Simulation summary

HfNbCSb [P6_3mc, No. 186]
functional: PET-OMat-S (machine-learned potential)
formation energy: -0.6 eV per atom